DFT results

Formula & Space group & Theory & Remark & Result \\
\hline
KBaHgAs & F$\bar{4}$3m, no. 216 & GGA-PBEsol & - & softest optical mode frequency at q = 0 (negative if unstable) 54.28 cm⁻¹; birefringence (n$_e$ − n$_o$) 0.000 \\
TaNbSi$_3$C$_5$ & P3m1, no. 156 & DFT-LDA & doubtful: the average over energy may be far from the value at the Fermi level itself, and can even change the other way & average DOS within approximately ±0.2 eV of the Fermi level 0.354 states/eV per atom \\
Cd2SSe & Pmc21 & PBEsol+U & - & theoretical minimum vertical band gap 0.684 eV \\
H$_4$SnNBr$_3$ & R3, no. 146 & HSE & - & average volume per atom 23.7 A^3/atom \\
ordered Hf$_{0.5}$Zr$_{0.5}$O$_2$ & I$\bar{4}$m2, no. 119 & r²SCAN & - & softest optical mode frequency at q = 0 (negative if unstable) 133.1 cm⁻¹ \\
AgYScAl & F$\bar{4}$3m, no. 216 & DFT-LDA & - & softest optical mode frequency at q = 0 (negative if unstable) 79.68 cm⁻¹ \\
Cs$_2$HgGeSe$_4$ & I$\bar{4}$, no. 82 & GGA-PBEsol & doubtful & orientationally averaged electronic relative permittivity ε$_r$,∞ 6.505; isotropically averaged refractive index n(λ → ∞) 2.551 \\
Ag$_2$PbS$_3$ & Cmc2$_1$, no. 36 & SevenNet-0 (machine-learned potential) & - & heat of formation -0.09 eV per atom \\